Calculated properties

Crystal, Case, Functional, Remark, Result
bare Ru(0001), "methoxo(methyl)bis(methylcyclopentadienyl)hafnium adsorbed on a full inhibitor layer of acetylacetone (enol) (bound by Hacac → C5H7O2* + ½ H2; 2.5 per nm²), less one molecule per cell,, 1.57 nm² cell", transition-state theory on optB88-vdW//r2SCAN+rVV10, not checked against measurements; with estimated vibrations, "Arrhenius activation energy of molecular desorption at 250 °C 1.15 eV; 150 °C rate constant for desorption as the intact molecule, as log10(k/s⁻¹) 5.0; 250 °C rate constant for desorption as the intact molecule, as log10(k/s⁻¹) 7.7; 350 °C rate constant for desorption as the intact molecule, as log10(k/s⁻¹) 9.4"
amorphous Si3N4 with surface densities of 4.3 NH2 and 4.3 NH per nm², "bis(tert-butylimido)bis(dimethylamido)molybdenum adsorbed on a full inhibitor layer of acetylacetone (enol) (bound by Hacac + NH2* → C5H7O2* + NH3; 3.4 per nm²), 1.16 nm² surface unit cell", transition-state theory on ωB97M-V//r2SCAN+rVV10, not checked against measurements; crowded by its periodic images; one patch of a glass that a learned potential made; the slab has a lower form; with estimated vibrations, "Arrhenius activation energy of molecular desorption at 250 °C 0.86 eV; 150 °C rate constant for desorption as the intact molecule, as log10(k/s⁻¹) 9.4; 250 °C rate constant for desorption as the intact molecule, as log10(k/s⁻¹) 11.4; 350 °C rate constant for desorption as the intact molecule, as log10(k/s⁻¹) 12.7"
clean TiN(100) surface, "bis(cyclopentadienyl)ruthenium adsorbed on a full inhibitor layer of butanethiol (bound by BuSH → C4H9S* + ½ H2; 5.6 per nm²), 1.78 nm² surface unit cell", transition-state theory on r2SCAN+rVV10, not checked against measurements; the reference layer relaxed to a lower form; with estimated vibrations, "Arrhenius activation energy of molecular desorption at 250 °C 0.34 eV; log10 of the prefactor of molecular desorption in s⁻¹ at 250 °C 16.3; 150 °C rate constant for desorption as the intact molecule, as log10(k/s⁻¹) 12.2; 250 °C rate constant for desorption as the intact molecule, as log10(k/s⁻¹) 13.0"
clean (111) facet of Cu, "RuO4 adsorbed on a full inhibitor layer of diethyl sulfide (bound by Et2S → C4H9S* + ½ H2; 2.7 per nm²), less one molecule per cell,, 1.48 nm² surface unit cell", transition-state theory on r2SCAN+rVV10, not checked against measurements; with estimated vibrations, "Arrhenius activation energy of molecular desorption at 250 °C 3.99 eV; log10 of the prefactor of molecular desorption in s⁻¹ at 250 °C 17.0; 150 °C rate constant for desorption as the intact molecule, as log10(k/s⁻¹) -30.5; 250 °C rate constant for desorption as the intact molecule, as log10(k/s⁻¹) -21.4; 350 °C rate constant for desorption as the intact molecule, as log10(k/s⁻¹) -15.3"